DFT results

Formula  Symmetry  Case  Functional  Remark  Result
Co2N3  #164  -  PET-OMat-S (machine-learned potential)  -  atomic volume 8.7 Å^3/atom
NbWAl6  #65  -  rSCAN  doubtful: it includes the strain energy of another functional's geometry  ΔE_f -0.31 eV per atom
Ti4V3N7  #12  +2% uniaxial strain along [100], other dimensions held  r²SCAN  -  D(E) averaged from about 0.4 eV below to about 0.4 eV above E_F 0.474 states/eV per atom; elastic strain energy 5.701 meV/atom; uniaxial tensile stress (negative in compression) 9.979 GPa
ordered ZnS0.25Se0.25Te0.5  #6  at 0.5 GPa  Stillinger-Weber (force field)  -  atomic volume 24.8 Å^3/atom
Mn2GeO2  -  atomically thin sheet  AM05  -  D(E) averaged from about 0.2 eV below to about 0.2 eV above E_F 0.525 states/eV per atom; DOS spin polarization near E_F 13.02 %; largest atomic spin magnetic moment 2.789 μB
ordered Mg0.375Cd0.125Zn0.5O  #6  -  PBE  -  distance from oxygen to the closest atom in its first coordination shell 1.954 angstrom; first-shell O bond distance (max.) 2.256 angstrom
LaNi2Si2  #139  at 3 GPa  PBE  -  D(E) averaged from about 0.2 eV below to about 0.2 eV above E_F 0.761 states/eV per atom
ordered Ge0.5Si2.5N4  #6  -1.2% biaxial strain in the (100) plane  PET-MAD-S 1.6 (machine-learned potential)  -  elastic strain energy 4.332 meV/atom; average in-plane stress (tensile positive) -5.545 GPa